amorphous SiO2 with 4.1 F/nm², etch step (*O)SiF3 + Cl(g) → *O• + SiClF3(g) (Cl• breaking the last Si-O back bond, from the Si side; once the site has reacted with 1 HF), site with one Si atom initially bonded to three F (1.56, 1.56, 1.57 Å) and one O (1.60 Å), 1.45 nm² surface cell by ωB97M-V//r²SCAN+rVV10 (remark: r2SCAN+rVV10 missed its lab check on barriers; one patch of a glass that a learned potential made; one site of one small amorphous model; semilocal DFT tends to lower or remove radicals' barriers; the surface is metastable, as it has a lower form; without the halogen atom's spin-orbit coupling) → transition-state energy relative to the separated reactants 1.14 eV